| Formula | Space group | System | Theory | Remark | Result |
|---|---|---|---|---|---|
| ordered Ga0.5Al0.5Sb (010) | Cm, monoclinic | 6.6 Å slab | DFT (PBE) | - | electron affinity 4.65 eV |
| Al5Nb3 | Pmmm, orthorhombic | - | DFT (PBEsol) | - | unit-cell parameter a 3.838 Å; b-axis length 4.026 Å; cell parameter along the c axis 8.312 Å |
| WSiC2 | P3m1 | (11-20) surface, 4.6 Å film | DFT (r2SCAN) | doubtful: it includes the strain energy of another functional's geometry | γ_surf 2.15 J m⁻² |
| LuF3 (lutetium(III) fluoride) | P-3c1, trigonal | point defect V_F^{0} (next to 9 F and 3 Lu), 24 atoms per supercell | DFT (PBE) | - | net magnetic moment of the simulation cell (spin only) 1 μB; maximum local spin moment 0.176 μB |
| ordered Mg0.25Cd0.25Zn0.5S (11-20) | P3m1, trigonal | 5.9 Å slab | revPBE | - | electron affinity 3.35 eV |
| ordered Mg0.5Zn0.5O | R-3m, rhombohedral | point defect N_O, -3% (0001) biaxial strain ({111} of the parent cubic lattice), 1 out of 14 replaced | DFT (PBEsol) | - | unit-cell parameter a 2.917 Å; cell parameter along the c axis 14.96 Å; average nearest-neighbor distance at the 6-coordinate dopant site 2.085 Å; volumetric strain based on volume per atom 0.457 % |
| CuCo2S4 (copper cobalt sulfide) | I41/amd, tetragonal | point defect Ga_Cu, 1 of 4 replaced | DFT (PBEsol) | - | substitution energy E_sub -0.56 eV |
| Zn2Na2S3 (010) | P21/c, monoclinic | 3.5 Å slab | DFT (PBEsol) | - | γ_surf 0.38 J m⁻² |